DFT results

Ba₂MgScSe₅ in Cmc2₁, No. 36
functional: r²SCAN+rVV10
elastic constant (C11): 74.5 GPa
elastic constant (C12): 29.0 GPa
elastic constant (C13): 36.8 GPa
elastic constant (C22): 47.8 GPa
elastic constant (C23): 30.5 GPa
elastic constant (C33): 58.1 GPa

Ba₃GdS₆Ti in R-3c, No. 167
functional: r²SCAN+rVV10 shifted to the HSE06 gap
refractive index at long wavelengths: 2.35
electronic permittivity: 5.53
refractive index at 589 nm: 2.69
birefringence at long wavelengths: 0.216
birefringence at 589 nm: 0.490
onset of direct absorption at 1 per μm: 2.11 eV

AsCaFO₄Zn in C2/c, No. 15
functional: HSE06
computed least direct gap: 5.52 eV
computed band gap with spin-orbit coupling: 5.33 eV

Bi₄P₆S₁₈ in P2₁/c, No. 14
functional: r²SCAN+rVV10
electrons per atom (filled shells, Bi 6s): 2.0
band centre from the valence band top (filled shells, Bi 6s): -9.90 eV
electrons per atom (filled shells, Bi 6p): 2.1
electrons per atom (filled shells, P 3p): 2.9
electrons per atom (filled shells, S 3p): 4.5
band centre from the valence band top (filled shells, S 3p): -2.33 eV

Al₄AuLa in Cmcm, No. 63
functional: r2SCAN
colour CIELAB (L*): 82
colour CIELAB (a*): 0.00
colour CIELAB (b*): 0.00
colour CIELAB (C*): 1

Al₅Co₂La in Immm, No. 71
functional: r2SCAN
quadrupole coupling size (Co): 11.7 MHz
highest NQR line (Co): 2.46 MHz

Ge₂Hf₆Pd in P-62m, No. 189
functional: r2SCAN
absorption of a small sphere in water (400 to 700 nm): 14 μm²/μm³
absorption of a small sphere in water (700 to 1350 nm): 4.9 μm²/μm³

AgAlCu₂Y₄ in R-3m, No. 166
functional: r2SCAN
formation energy: -0.28 eV per atom